Sb_Ge on the film side of the a-Ti₀.₅₀(Si,Ge)0.50/Si₀.₅Ge₀.₅ interface (site 6, coordinated by 5 Ti and 2 Si, sample 6) by HSE06 + spin-orbit coupling => segregation energy ΔE_seg vs. bulk -0.95 eV, change in electron Schottky barrier height -0.048 eV
sulfur incorporated interstitially in an amorphous Ti₀.₅₀Si₀.₅₀ film contacting Si (site 3 of sample 6, with 1 titanium and 4 silicon neighbors) by HSE06 + spin-orbit coupling => segregation energy ΔE_seg vs. bulk -1.88 eV, change in electron Schottky barrier height 0.023 eV
B for Ge in the film (site 5, with 5 Ti and 3 Ge as neighbours) at a contact of amorphous Ti0.50Ge0.50 on Ge, sample 3 by r²SCAN (VASP, relaxed) => segregation energy ΔE_seg vs. bulk 0.44 eV, change in electron Schottky barrier height 0.013 eV, volume change on adding the dopant -4.75 Å^3
Si-site Ga at the junction of amorphous Ti₀.₅₀(Si,Ge)0.50 with Si₀.₅Ge₀.₅ (wide sample no. 6, plane 2, site no. 3, local environment: 2 Ge, 2 Si) by HSE06 (VASP, unrelaxed) => segregation energy ΔE_seg vs. bulk -0.42 eV, change in electron Schottky barrier height 0.254 eV
B for Si in plane 1 (site 5, with 1 Ti and 4 Si as neighbours) at a contact of amorphous Ti0.50Si0.50 on Si, wide sample 6 by r²SCAN (VASP, relaxed) => segregation energy ΔE_seg vs. bulk -0.58 eV, change in electron Schottky barrier height 0.099 eV, volume change on adding the dopant -9.98 Å^3
indium impurity occupying silicon site 1 in plane 3, surrounded by 4 Si, at an amorphous Ti₀.₅₀Si₀.₅₀ contact on silicon (sample 11) by HSE06 (VASP, unrelaxed, spin orbit: False) => segregation energy ΔE_seg vs. bulk -0.8 eV, change in electron Schottky barrier height 0.359 eV
sample 2 of the Si/amorphous Co₀.₅₀Si₀.₅₀ junction with Si replaced by P at site 1 of the film (neighbour shell of 1 Co and 4 Si) by HSE06 (our DFT code, unrelaxed, k points: 2) => segregation energy ΔE_seg vs. bulk -0.82 eV, change in electron Schottky barrier height -0.370 eV
sample 13 of the a-Ti₀.₅₀(Si,Ge)0.50/Si₀.₅Ge₀.₅ contact stack with C-for-Ge substitution in the amorphous layer (site 1, local environment: 5 Ti, 1 Ge) by r²SCAN (our DFT code, on VASP's structure) => segregation energy ΔE_seg vs. bulk -0.76 eV, change in electron Schottky barrier height 0.178 eV